Bi3O4Cl (P4/mmm) was studied in r2SCAN+rVV10, where its formation enthalpy equals -1.42 eV per atom.